DFT results

formula, space group, system, functional, remark, result, measured
CsNiAsO4, R-3, -, r2SCAN+U, -, B0 51 GPa, -
AgMgGaSe3, Cm, -, HSE06, -, calculated VBM–CBM gap 1.25 eV, -
HfV2O6, C2/m, -, HSE06, -, E_form -2.93 eV per atom, -
MnNi4, Cmmm, -, r2SCAN, -, magnetic moment per atom 1.26 μ_B/atom, "Ni0.8Mn0.2 (alloy): saturation moment per atom 0.43 μB (96 K, at elevated temperature, not extrapolated to 0 K, magnetization)"
SnTe2, P-3m1, -, r2SCAN, -, "plasma frequency anisotropy ωp,mid/ωp,max along the principal axes 0.84; total solar absorptance of a smooth, flat surface 26 %; visible light transmittance of a film 10 nm thick 38 %; plasmonic figure of merit −ε′/ε″ at 633 nm 1.95; R(633 nm) 83 %; reflectivity difference ΔR between polarisations at λ = 633 nm 7 points", -
Sc2GeS, I4_1/amd, temperature: 300, r2SCAN, -, r2SCAN BTE 4ph share of heat-carrying phonon scattering at T = 300 K 10.4 %; thermal-conductivity-weighted median phonon mean free path at 300 K from r2SCAN BTE calculations 41.4 nm, -
Ca2AlNbO6, P2_1/c, -, r2SCAN, -, mean atomic volume 11.1 A^3/atom, -
Mo9NiSi6, I-42m, -, r2SCAN, -, "plasma frequency anisotropy ωp,mid/ωp,max along the principal axes 0.78; total solar absorptance of a smooth, flat surface 38 %; visible light transmittance of a film 200 nm thick 0.00 %; plasmonic figure of merit −ε′/ε″ at 555 nm 0.15; R(555 nm) 59 %; reflectivity difference ΔR between polarisations at λ = 555 nm 1 points", -
antifluorite Mg2Ge, Fm-3m, -, HSE06, -, calculated minimum vertical gap between the valence and conduction bands 1.79 eV, "smallest direct gap 1.64 eV (antifluorite, E0 transition at k = 0, tentative assignment, electroreflectance)"
Hf2ZrGe2, P4/mbm, (201) face, r2SCAN, -, surface energy γ 1.88 J m⁻², -
CsLiZnSe2, I-4m2, -, G0W0@r2SCAN (with r2SCAN's spin-orbit coupling added), -, "calculated G0W0+SOC direct band gap 3.52 eV; calculated Eg,dir − Eg (G0W0+SOC) 0.00 eV", -
Ce3ZrO8, P4/mmm, -, HSE06, -, mean atomic volume 12.5 A^3/atom, -
double perovskite La2MgGeO6, -, -, Boltzmann equation in the hybrid HSE06, -, "relative coherence contribution to the lattice thermal conductivity at 300 K (HSE06) 16.46 %; max-to-min anisotropy ratio of the phonon thermal conductivity at 300 K from HSE06 BTE calculations 1.38; lattice thermal conductivity along the least conductive direction at 300 K (BTE, HSE06) 2.16 W/(m·K); mean relative phonon linewidth at 300 K (HSE06) 3.4 %; mean phonon thermal conductivity at 300 K from Boltzmann transport with the HSE06 hybrid functional 2.44 W/(m·K)", -
BaCaSn, Pnma, -, "a model fitted to full electron-phonon transport (PBEsol, on bands fitted to HSE06's)", -, "maximum n-type power factor (direction-averaged, from a model fitted to full matrix elements) 10 μW/(cm K²)", -
ScCo3C, Pm-3m, -, r2SCAN, -, mean atomic volume 11.3 A^3/atom, -
Hf2AgN, P6_3/mmc, temperature: 300, HSE06, "without scattering by electrons; metallic, and in good metals electrons carry most of the heat; the lattice part leaves out scattering by electrons, so may be too high", "lattice thermal conductivity along the most conductive direction at 300 K from the Boltzmann transport equation with HSE06 9.91 W/(m·K); average lattice thermal conductivity without isotope scattering at 300 K from the Boltzmann transport equation using HSE06 8.05 W/(m·K); a-axis lattice thermal conductivity at 300 K (BTE, HSE06) 9.91 W/(m·K); κph,b (300 K, HSE06 BTE) 9.91 W/(m·K); lattice thermal conductivity along the c axis at 300 K (BTE, HSE06) 3.90 W/(m·K)", -
TaVB4, P6/mmm, -, linear response in LDA, -, highest Stoner factor 0.72, -
Tb4Se5, I4/m, -, r2SCAN with the coupling to phonons, -, electronic heat capacity coefficient γel (r2SCAN functional) 9.70 mJ/(mol K²), -
perrierite-type Sr4Ti5Si4O22, C2/m, (311) face, r2SCAN, -, IP 6.47 eV, -
Na3CuTe2, Pnma, -, "AMSET without the carriers' screening of phonons (r2SCAN's bands fitted to HSE06's, with spin-orbit coupling)", -, "AMSET-calculated hole mobility μh at 600 K 7 cm2/V·s; p-type PF_max (AMSET, 600 K) 9.3 μW/(cm K²); Seebeck coefficient calculated with AMSET at 600 K and a hole concentration of 10¹⁹ cm⁻³ 474 uV/K; dimensionless figure of merit at 600 K, optimized over hole concentration, for an assumed phonon thermal conductivity 0.43; hole mobility μh at 600 K along the second-highest-mobility axis (AMSET) 0.0 cm2/V·s; polar optical phonon scattering rate of holes in the pure crystal at 600 K 343.2 per ps", -
LaPdSiH, P4/nmm, -, Boltzmann equation in r2SCAN, "without scattering by electrons; metallic, and in good metals electrons carry most of the heat; the lattice part leaves out scattering by electrons, so may be too high", "κL,max/κL,min (r2SCAN, 300 K) 1.58; lowest directional κL at 300 K (r2SCAN) 6.66 W/(m·K); orientation-averaged phonon thermal conductivity at 300 K from r²SCAN Boltzmann transport calculations 9.24 W/(m·K)", -
Ti3Mn, Fm-3m, "gap: HSE06, wavelength: 365, period: 100, width: 30, height: 200", "r2SCAN, with independent particles", -, optical constant n of the film at a wavelength of 365 nm 3.45; k_film(365 nm) 2.98, -
ε-VO(PO4), Cc, -, Boltzmann equation in r2SCAN, -, "Wigner coherence term as a fraction of the total lattice thermal conductivity at 300 K (r2SCAN, Boltzmann transport) 6.96 %; ratio of largest to smallest principal lattice thermal conductivity at 300 K from the phonon Boltzmann equation at the r²SCAN level 2.57; lattice thermal conductivity along the least conductive direction at 300 K (BTE, r2SCAN) 3.51 W/(m·K); mean relative phonon linewidth at 300 K (r2SCAN) 1.6 %; Tr(κL)/3 (r2SCAN, T = 300 K) 5.36 W/(m·K)", -
Na3Sr3Cd, Imm2, -, r2SCAN, -, mean atomic volume 42.1 A^3/atom, -